With HSE06, we obtain for a tellurium atom occupying an oxygen lattice site in monoclinic zirconia (P21/c, monoclinic) (on the O site with 3 Zr neighbours at a mean 2.09 Å, net spin 1 μB at charge +1 and 0 μB at charge 0) (remark: it has rearranged away from the named sites; one charge is never the lowest (negative U)) a trap level Et − Ev (1+/0) of 2.65 eV and a trap depth Ec − Et (1+/0) of 2.64 eV.
With ωB97M-V//r2SCAN+rVV10, we obtain for a neutral C atom on Si's site in otherwise bare Si(001)-2×1 surface with a full top layer of Sb atoms (2.36 nm² cell) (remark: r2SCAN+rVV10 missed its lab check; includes a rearrangement of the surface) an energy change on moving the atom from the ninth to the second layer of 0.10 eV.
With optB88-vdW//r2SCAN+rVV10, we obtain for the reaction O-H* + Hf(MeCp)2Me(OMe) → O-Hf(MeCp)2(OMe)* + CH4 (Hf(MeCp)2Me(OMe) = methoxo(methyl)bis(methylcyclopentadienyl)hafnium) on amorphous Al2O3 surface bearing 7.2 OH groups per nm² (2.22 nm² cell) (remark: r2SCAN+rVV10 missed its lab check on barriers; includes a rearrangement of the surface; one patch of a glass that a learned potential made; the slab has a lower form) an Ea from the adsorbed state of 0.65 eV.
With B2GP-PLYP-D3(BJ)//ωB97X-D3(BJ), we obtain for the dipolar dissociation (DD) channel e⁻ + TeOF3 → F⁻ + [TeOF2]⁺ + e⁻ (gas phase) (remark: not checked against measurements) a thermochemical onset at 0 K of 9.52 eV.
With transition-state theory on rev-vdW-DF2//r2SCAN+rVV10, we obtain for the reaction O-H* + HfCpCl3 → O-HfCl3* + CpH (HfCpCl3 = trichloro(cyclopentadienyl)hafnium) on amorphous HfO2 with 6.7 OH per nm² (1.19 nm² cell, gas at 10 Pa) (remark: this method missed its lab check on sticking probabilities; one patch of a glass that a learned potential made) an Arrhenius activation energy of the surface reaction starting from the adsorbed state at 250 °C of 0.88 eV, a log10 of the surface reaction rate constant relative to the adsorbed state, k in s⁻¹, T = 250 °C of 4.9, a log10 of the reverse rate constant in s⁻¹ at 250 °C of 8.8 and a log10 of the probability of reaction per gas-surface collision at 250 °C of 0.0.
Calculations on an O atom (bonded to 1 In, 1 Ga and 1 Zn; 2.85 Å from the defect) at interstitial H (charge +1; as a hydroxyl; nearest metals Zn at 2.6 Å, In at 2.6 Å, In at 2.7 Å, Zn at 2.9 Å and Zn at 3.1 Å) in amorphous InGaZnO4 with a low mass density of 5.24 g cm⁻³ with r2SCAN (remark: not checked against measurements; a learned potential made the glass; without the cell's charged background, about 0.2 eV higher per unit of positive charge; with the core hole its sign may differ) yield an initial-state oxygen 1s core-electron binding energy minus its mean value in the film without defects of -0.41 eV and an initial-state contribution to the O 1s binding energy shift, referenced to the same atom with no defect present of 0.15 eV.
With r2SCAN+rVV10//rev-vdW-DF2, we obtain for the reaction RhF* + H* → Rh* + HF* on Si-terminated MnP-type RhSi(011) (axes b < a < c) (remark: the same calculation in rev-vdW-DF2 missed its lab check; a bond is so stretched that an adsorbate may be little more than its pieces; the saddle is only one stage's, and another may be higher; the barrier may be far too high, as the path may not begin at the reactant's lowest pose; the path may not begin at the reactant's pose; DFT didn't follow the whole path) an activation barrier from reactants adsorbed at infinite separation of 1.14 eV.
Calculations on interstitial oxygen in monoclinic gallium oxide (charge +1, at a 3-fold site of O, C1 symmetry, atom: the defect's O, with 1 O and 1 Ga as neighbours) with r2SCAN yield an ωE (stiffest axis, all other atoms clamped) of 841 1/cm, a ν̃_E (intermediate-stiffness axis, all other atoms fixed) of 383 1/cm and an Einstein-oscillator wavenumber ν̃_E for one atom vibrating along its axis of smallest force constant in an otherwise rigid lattice of 268 1/cm.
With ωB97M-V//ωB97X-D3(BJ), we obtain for gaseous MnH(CO)2 (name: dicarbonylhydridomanganese) (remark: a ground state's spin is unsure) an energy change of the cation on relaxation from the neutral geometry of -0.56 eV.
Calculations on an isolated pair of neutral V and In atoms (lowest electronic state found, head-on collision, by centre-of-mass energy) with scalar-relativistic Hartree-Fock (remark: not checked against measurements) yield a distance of closest approach at 1 eV of 2.363 Å, a distance of closest approach at 3 eV of 2.078 Å, a distance of closest approach at 10 eV of 1.741 Å, a distance of closest approach at 30 eV of 1.431 Å, a distance of closest approach at 100 eV of 1.113 Å and a distance of closest approach at 300 eV of 0.841 Å.
With transition-state theory on PBEsol, we obtain for a single Ru adatom at the triangular-microfacet B-type step edge of Ru(0001), In-substituted at every third edge site (remark: the same calculation in r2SCAN+rVV10 missed its lab check on barriers; the adatom is metastable, as it's lower once it enters or rearranges the surface; functionals disagree on its spin; the added element's arrangement is assumed) a hopping rate per path along the step edge, at its foot, at 25 °C of 1.1e-08 s⁻¹, a hopping rate per path along the step edge, at its foot, at 100 °C of 0.00012 s⁻¹, a hopping rate per path along the step edge, at its foot, at 250 °C of 5.3 s⁻¹ and a hopping rate per path along the step edge, at its foot, at 400 °C of 2000 s⁻¹.
Calculations on a Ge atom (in GeH3; bonded to 3 H, and to 3 Cu of the surface) of reacted GeH4 (split into GeH3 (on Cu) and H (on Cu)) on bare Cu(111) (coverage 1.14 per nm²) with RPBE ΔSCF on r2SCAN+rVV10 geometries (remark: its lab check passed, but had no case like this; a 3p hole stands in for the 3d one; other products may be lower) yield a Ge 3d5/2 core-electron binding energy (CEBE) from EF on a scale anchored to one measured line of 29.39 eV.
With r2SCAN+rVV10, we obtain for NH3 adsorbed on bare rutile TiO2(110) (coverage 0.87 per nm², intact) (remark: depends on the slab's thickness) an energy of adsorption, negative when adsorption is favorable of -1.42 eV.
With r2SCAN+rVV10, we obtain for antipolar orthorhombic (Pbca) ZrO2 doped with 12.5 cat.% Ti (stress-free, one quasi-random Zr28Ti4O64 cell) (remark: not checked against measurements) a short lattice constant of the pseudocubic cell of 4.989 Å, an intermediate edge length of the pseudocubic cell of 5.051 Å and a longest pseudocubic lattice constant of 5.223 Å.
Calculations on the etch step (*Ge)(*GeH)2GeH + H(g) → (*GeH)2GeH2 + *Ge• (H• breaking the Ge-Ge back bond) on Ge(110), with one H on each top Ge atom (1.36 nm² cell) with r2SCAN+rVV10 (remark: its k-points omit Γ, so the gap may be too wide) yield a slab HOMO energy vs. vacuum before the reaction step of -4.97 eV and a lowest unoccupied level of the slab relative to the vacuum level before reaction of -2.84 eV.
With r2SCAN+rVV10, we obtain for Ca and Ta co-doped wurtzite GaN (25% and 12.5% of cation sites, respectively) (stress-free, one quasi-random Ga30Ca12Ta6N48 cell, single domain) an unrelaxed-ion elastic constant C33 of 336 GPa.
With BEEF-vdW on rescaled rev-vdW-DF2 geometries, we obtain for outward migration of atomic hydrogen at the silicon-terminated (111) surface of CoSi2 (the most weakly bound atom of an adsorbed layer of 10.1 H atoms/nm² (5 per cell), with the others left on the surface, from its most stable site 2.58 to 5.16 Å deep to that up to 2.58 Å deep) (remark: not checked against measurements; the thin clean slab is slightly more stable with its upper planes slid) an effective barrier for the overall process, ZPE not included of 0.24 eV.
Calculations on a pair of neutral K and Rb atoms in vacuum (lowest electronic state found, relative to the separate atoms) with scalar-relativistic CCSD(T) (remark: not checked against measurements) yield an interatomic potential at 1.5 Å of 27.71 eV, an interatomic potential at 1.6 Å of 20.25 eV, an interatomic potential at 1.8 Å of 10.74 eV, an interatomic potential at 2 Å of 5.652 eV, an interatomic potential at 2.2 Å of 2.976 eV and an interatomic potential at 2.4 Å of 1.565 eV.
With r2SCAN+rVV10, we obtain for the ligand transfer F* + SiCl4 → Cl* + SiFCl3, which hands Cl to a top Al atom (originally bonded to 5 F) on amorphous AlF3 (1.39 nm² cell) (remark: one site of one small amorphous model) a net Bader charge on the reacting Al atom at the saddle point of 2.63 e, a net Bader charge on the reacting F atom at the saddle point of -0.90 e, a net Bader charge on the reacting Si atom at the saddle point of 3.04 e and a net Bader charge on the reacting Cl atom at the saddle point of -0.75 e.
With rev-vdW-DF2//r2SCAN+rVV10, we obtain for the reaction [C2H3O2]* + Hf(OtBu)4 → OtBu* + [C2H3O2]Hf(OtBu)3 (Hf(OtBu)4 = tetrakis(tert-butoxo)hafnium) at a full inhibitor layer of acetic acid (bound by AcOH + OH* → C2H3O2* + H2O; 3.4 per nm²), less one molecule per cell, on amorphous SiO2 surface bearing 4.1 OH groups per nm² (1.45 nm² cell) (remark: not checked against measurements; one patch of a glass that a learned potential made; the slab has a lower form) an apparent barrier (transition state vs. separated reactants) of 0.10 eV, an Ea from the adsorbed state of 1.02 eV, an adsorbed-product state energy with respect to the isolated reactants of -0.17 eV and a reaction energy from the separated reactants to the separated products of -0.51 eV.
With r2SCAN+rVV10, we obtain for a Pca2_1 Hf0.5Zr0.5O2 (111) slab in vacuum (5 cation layers) (polar axis c, Hf and Zr in alternate planes, with 1 × (F⁻ added on the positive face and H⁺ added on the negative face) per 45 Å² cell) (remark: not checked against measurements) an avg. OH–cation bond length (CN 2, negative polar face) of 2.20 Å and an average Bader charge qB of OH bridging 2 cations on the negatively polarised face of -0.71 e.
With RPBE//r2SCAN+rVV10, we obtain for the reaction NMe2* → MeN=CH2* + H* (ligand's decomposition on a metal; following HNMe2 → NMe2* + H) on bare Ir(111) surface (1.02 nm² cell) (remark: not checked against measurements) an energy change of the reaction of -0.21 eV and a ΔE to the best-site product found of -0.30 eV.
With HSE06, we obtain for an O vacancy with added H near the interface of SiO2 on 4H-SiC(11-20) (0.6 Å into the amorphous SiO2 from interface 1) (remark: one site in one model; a metastable level; the passivant doesn't stay bonded at the defect; this method missed its lab check) a defect level (+1/0) above EV of 4H-SiC of 1.72 eV and a defect level (0/-1) above EV of 4H-SiC of 1.66 eV.
With rev-vdW-DF2 with spin-orbit coupling, we obtain for a 0°-aligned MoSe2/MoSe2 bilayer (bottom layer AbA, top layer BcB) (sites lettered from the bottom, anions in capitals, doped by two symmetric gates, carriers at 300 K, atoms held fixed) (remark: not checked against measurements) a fraction of holes in layer 1 from the bottom at p = 3×10¹³ cm⁻² of 0.46, a fraction of holes in layer 2 from the bottom at p = 3×10¹³ cm⁻² of 0.54, a fraction of holes in layer 1 from the bottom at p = 1×10¹³ cm⁻² of 0.46, a fraction of holes in layer 2 from the bottom at p = 1×10¹³ cm⁻² of 0.54, a fraction of holes in layer 1 from the bottom at p = 0.3×10¹³ cm⁻² of 0.46 and a fraction of holes in layer 2 from the bottom at p = 0.3×10¹³ cm⁻² of 0.54.
With r2SCAN+rVV10 on rescaled rev-vdW-DF2 geometries, we obtain for Ge in place of one Al atom 2.5 Å below the Al/Sc-terminated Al3Sc(111) surface (remark: the same calculation in rev-vdW-DF2 missed its lab check on pure metals) a substitutional energy of Ge at the Al site (μ_Ge and μ_Al from the pure solids) of -0.12 eV and an energy of segregation from the corresponding site 4.9 Å deep to this site (negative if favorable) of -0.16 eV.
Calculations on a 2-atom Pt cluster on bare ZrN(100) (lowest form found, unreacted with the surface) with RPBE (remark: the same calculation in r2SCAN+rVV10 missed its lab check) yield a cluster binding energy per atom vs. separated adatoms on the surface (positive = bound) of 0.02 eV, a detachment energy of one atom to an isolated adatom of 0.05 eV, an E_f/atom, referenced to the bulk metal of 0.43 eV and an Eb/n relative to isolated gas-phase atoms (positive = bound) of 4.40 eV.
Calculations on (cyclopentadienyl)tris(dimethylamido)hafnium adsorbed on a full inhibitor layer of acetic acid (bound by AcOH + NH2* → C2H3O2* + NH3; 4.3 per nm²) on amorphous Si3N4 with 4.3 NH2 and 4.3 NH per nm² (1.16 nm² cell) with ωB97M-V//r2SCAN+rVV10 (remark: not checked against measurements; one patch of a glass that a learned potential made; the slab has a lower form) yield an adsorption energy for molecular (undissociated) adsorption, negative if favorable of -1.00 eV.
Calculations on hydrogen incorporated in place of oxygen in an orthorhombic Hf0.5Zr0.5O2 thin-film stack contacted on both sides by TiN(111) (0.9 Å from the electrode's outer plane at interface 1, at a site bonded to 3 Ti + 1 Zr, 6.3×10¹³ per cm²) with LAK (remark: one site in one model) yield a number of electrons transferred from the defect to the electrode (Bader) of 0.35 and a Bader partial charge of H of -0.82 e.
With RPBE//r2SCAN+rVV10, we obtain for the reaction O-H* + AlMe2(OiPr) → O-AlMe(OiPr)* + CH4 (AlMe2(OiPr) = isopropoxodimethylaluminium) on O-covered TiN(111) (1 ML O in the sites the next N layer would occupy), 1/3 of the O carrying H (0.93 nm² cell) (remark: r2SCAN+rVV10 missed its lab check on barriers) an apparent barrier (transition state vs. separated reactants) of -0.29 eV.
With r2SCAN+rVV10, we obtain for Sr and Ge co-doped wurtzite AlN (4.17% and 4.17% of cation sites, respectively) (stress-free, one quasi-random Al44Sr2Ge2N48 cell) a volume per cation site of 21.45 Å3, a ratio of the c to the a lattice parameter of 1.603 and a mean u parameter of 0.3819.
Calculations on the reaction SiI3OH* → SiI2OH* + I* on Si-terminated tetragonal WSi2(112) with r2SCAN+rVV10//rev-vdW-DF2 (remark: not checked against measurements) yield a reaction energy at infinite separation of the adsorbed species of -1.80 eV.
Calculations on the gas-phase ion-pair formation e⁻ + GeHI → GeH⁺ + I⁻ + e⁻ with r2SCAN-D4//ωB97X-D3(BJ) (remark: not checked against measurements) yield a thermochemical onset at 0 K of 7.87 eV.